Simulation summary

KTlAg2Cl6 (space group R3); r2SCAN+rVV10; K 3p orbital occupancy per atom 6.0; occupied K 3p band centre relative to the VBM -12.54 eV; Tl 6s orbital occupancy per atom 1.1; occupied Tl 6s band centre relative to the VBM -6.94 eV; Tl 6p orbital occupancy per atom 1.3; Ag 4d orbital occupancy per atom 9.9
Sr2InAl (space group Amm2); r²SCAN; average Bader volume of Sr 23.7 Å^3; average Bader volume of In 47.9 Å^3; average Bader volume of Al 41.8 Å^3